First-principles data

Within HSE06 + SOC, conduction-band electrons in K3SiNO3F6 (P63/mmc) (remark: The electrons are so heavy that they may hop rather than move in bands, which the calculation assumes) is found to have a maximum PF/τ at room temperature of 4.2 ×10¹⁰ W/(m K² s), a maximum PF/τ at 600 K of 4.3 ×10¹⁰ W/(m K² s) and a maximum PF/τ at 900 K of 3.4 ×10¹⁰ W/(m K² s). Within HSE06 + SOC, hole carriers in YAs3O9 (Cc) (remark: The holes are so heavy that they may hop rather than move in bands, which the calculation assumes) is found to have a maximum PF/τ at room temperature of 6.4 ×10¹⁰ W/(m K² s), a maximum PF/τ at 600 K of 6.0 ×10¹⁰ W/(m K² s) and a maximum PF/τ at 900 K of 5.5 ×10¹⁰ W/(m K² s). Within HSE06 + SOC, conduction-band electrons in TiLa2BaN4 (Cmcm) is found to have a maximum PF/τ at room temperature of 9.9 ×10¹⁰ W/(m K² s), a maximum PF/τ at 600 K of 27 ×10¹⁰ W/(m K² s) and a maximum PF/τ at 900 K of 44 ×10¹⁰ W/(m K² s). Hole carriers in cubic SnMg2 was studied in r²SCAN + SOC (remark: The undoped crystal's own electrons and holes change the coefficient by 10 μV/K or more up to 10¹⁹ per cm³ at 300 K, up to 10²⁰ at 600 K and up to 10²⁰ at 900 K, and the second set's often at heavier doping and lower temperature too. Those values, of which some even have their sign reversed, hang on the gap, and on giving electrons and holes the same relaxation time. r2SCAN usually makes a gap too narrow. HSE06 gives these bands a gap of 0.03 eV), where its (PF/τ)_max (300 K, abs(S) ≥ 100 μV/K) equals 6.1 ×10¹⁰ W/(m K² s), its (PF/τ)_max (600 K, abs(S) ≥ 100 μV/K) equals 24 ×10¹⁰ W/(m K² s) and its (PF/τ)_max (900 K, abs(S) ≥ 100 μV/K) equals 51 ×10¹⁰ W/(m K² s). Within HSE06 + SOC, hole carriers in ScCu2YTe4 (P2/m) is found to have a maximum PF/τ at room temperature of 3.8 ×10¹⁰ W/(m K² s), a maximum PF/τ at 600 K of 13 ×10¹⁰ W/(m K² s) and a maximum PF/τ at 900 K of 24 ×10¹⁰ W/(m K² s). Within HSE06 + SOC, electrons in NaSr3BiO6 (R-3c) is found to have a maximum PF/τ at room temperature of 2.7 ×10¹⁰ W/(m K² s), a maximum PF/τ at 600 K of 7.4 ×10¹⁰ W/(m K² s) and a maximum PF/τ at 900 K of 13 ×10¹⁰ W/(m K² s). Within r²SCAN + SOC, conduction-band electrons in K2B6H6 (Fm-3m) is found to have a (PF/τ)_max (300 K, abs(S) ≥ 100 μV/K) of 14 ×10¹⁰ W/(m K² s). Conduction-band electrons in La2P3N7 (C2/c) was studied in r²SCAN + SOC, where its maximum PF/τ at room temperature equals 9.1 ×10¹⁰ W/(m K² s), its maximum PF/τ at 600 K equals 18 ×10¹⁰ W/(m K² s) and its maximum PF/τ at 900 K equals 22 ×10¹⁰ W/(m K² s). Within r²SCAN + SOC, hole carriers in inverse perovskite Sr3SbN (remark: The undoped crystal's own electrons and holes change the coefficient by 10 μV/K or more up to 10¹⁸ per cm³ at 600 K and up to 10¹⁹ at 900 K, and the second set's often at heavier doping and lower temperature too. Those values, of which some even have their sign reversed, hang on the gap, and on giving electrons and holes the same relaxation time. r2SCAN usually makes a gap too narrow. HSE06 gives these bands a gap of 0.86 eV) is found to have a maximum PF/τ at room temperature of 5.7 ×10¹⁰ W/(m K² s), a maximum PF/τ at 600 K of 20 ×10¹⁰ W/(m K² s) and a maximum PF/τ at 900 K of 42 ×10¹⁰ W/(m K² s). Within r²SCAN + SOC, hole carriers in Ge3Te2Se (P3m1) (remark: The undoped crystal's own electrons and holes change the coefficient by 10 μV/K or more up to 10¹⁸ per cm³ at 600 K and up to 10¹⁹ at 900 K, and the second set's often at heavier doping and lower temperature too. Those values, of which some even have their sign reversed, hang on the gap, and on giving electrons and holes the same relaxation time. r2SCAN usually makes a gap too narrow. HSE06 gives these bands a gap of 0.57 eV) is found to have a (PF/τ)_max (300 K, abs(S) ≥ 100 μV/K) of 8.7 ×10¹⁰ W/(m K² s) and a (PF/τ)_max (600 K, abs(S) ≥ 100 μV/K) of 44 ×10¹⁰ W/(m K² s). Within r²SCAN + SOC, conduction-band electrons in ZnRb2I4 (P21/m) is found to have a maximum PF/τ at room temperature of 4.9 ×10¹⁰ W/(m K² s), a maximum PF/τ at 600 K of 12 ×10¹⁰ W/(m K² s) and a maximum PF/τ at 900 K of 17 ×10¹⁰ W/(m K² s). Conduction-band electrons in ordered Ga0.5Al0.5P (P-4m2) was studied in HSE06 + SOC, where its (PF/τ)_max (600 K, abs(S) ≥ 100 μV/K) equals 36 ×10¹⁰ W/(m K² s).